r2SCAN+rVV10 run on tetragonal intermetallic AmCdBi2 (space group I4/mmm, #139) finished: electronic density of states at the Fermi level N(E_F) = 0.40 per eV per atom
DFT-r2SCAN run on tetragonal Hf2OsH2 (hafnium osmium hydride) (space group I4/mmm, #139) finished: electronic density of states at the Fermi level N(E_F) = 0.12 per eV per atom
DFT-r2SCAN run on hexagonal CaZnSi (calcium zinc silicide) (space group P63/mmc, #194) finished: electronic density of states at the Fermi level N(E_F) = 0.26 per eV per atom
DFT-r2SCAN run on cubic Ca3Rh4Ge13 (calcium rhodium germanide) (space group Pm-3n, #223) finished: electronic density of states at the Fermi level N(E_F) = 0.38 per eV per atom
DFT-r2SCAN run on tetragonal intermetallic Ca2Pt3AuSn4 (space group P-4m2, #115) finished: electronic density of states at the Fermi level N(E_F) = 0.38 per eV per atom
DFT-r2SCAN run on CaScRh (space group P4/nmm) finished: electronic density of states at the Fermi level N(E_F) = 0.45 per eV per atom
DFT-r2SCAN run on tetragonal intermetallic CaLa5Y4 (space group P4/mmm, #123) finished: electronic density of states at the Fermi level N(E_F) = 0.93 per eV per atom
DFT-r2SCAN run on cubic intermetallic YRh4Bi (space group F-43m, #216) finished: electronic density of states at the Fermi level N(E_F) = 0.48 per eV per atom